Within r2SCAN with HSE06 band edges, the CuZn–Si(100) interface (remark: this method failed its lab check) is found to have an electron injection barrier of 0.48 eV and a hole injection barrier of 0.64 eV.